r2SCAN+rVV10 gives a free-standing (100) film of 6 cation layers cut from polar orthorhombic (Pca21) HfO2 (polar axis c, with 1 HF taken up on each face per 25 Å² cell) (remark: not checked against measurements; the bare film is only metastable) a binding energy per adsorbed HF relative to the pristine film (negative for favorable binding) of -2.650 eV.
r2SCAN on r2SCAN+rVV10 geometries gives a free-standing (100) film of 8 cation layers cut from tetragonal (P42/nmc) Hf0.5Zr0.5O2 (indexed on a 3.6 × 3.6 × 5.2 Å cell, Hf and Zr in alternate planes, with 1 HF taken up on each face per 37 Å² cell) (remark: not checked against measurements; the bare film is only metastable; it may have no barrier to the lower form; only metastable) a binding energy per adsorbed HF relative to the pristine film (negative for favorable binding) of -2.811 eV.
r2SCAN+rVV10 gives a polar o-phase (Pca21) ZrO2 (010) film with 6 layers of metal ions and vacuum on both sides (polar axis c, with 2 HCl taken up on each face per 27 Å² cell) (remark: not checked against measurements; the bare film is only metastable) a binding energy per adsorbed HCl relative to the pristine film (negative for favorable binding) of -2.017 eV.